Calculations on AlCO3F in P-62c with DFT (r2SCAN) yield a total magnetic moment per atom of 0.0 μ_B/atom. Calculations on ZrCrF6 in I4/mmm with r2SCAN+U yield a density of 3.06 g/cm^3 and an energy above the lowest-energy combination of other phases of 37 meV/atom. When AuCs (CsCl type, Pm-3m) is measured, the density is 7.065 g/cm³. With DFT (r2SCAN), we obtain for AuCs in F-43m a density of 4.08 g/cm^3, an energy above the lowest-energy combination of other phases of 208 meV/atom and a cohesive energy of 2.21 eV/atom. With r2SCAN+rVV10, we obtain for HeAlF3 in P-62m a volume per atom of 10 A^3/atom.